Computed values

r2SCAN+rVV10 predicts that MgCdGeCl6 (P42nm) has a first-neighbor distance r(Mg–Cl) of 2.50 Å, a first-neighbor distance r(Cd–Cl) of 2.61 Å and a first-neighbor distance r(Ge–Cl) of 2.63 Å.
r2SCAN gives lanthanum silver nitride (La6Ag2N) (P21/c) a first-neighbor distance r(La–N) of 2.54 Å and a first-neighbor distance r(La–Ag) of 3.10 Å.